DFT results

| crystal | space group | theory | lowest optical phonon at the zone centre (negative if imaginary) [cm⁻¹] |
|---|---|---|---|
| tetragonal Ti4NbCo5 | P4/mmm, No. 123 | SevenNet-0 (machine-learned potential) | 38.76 |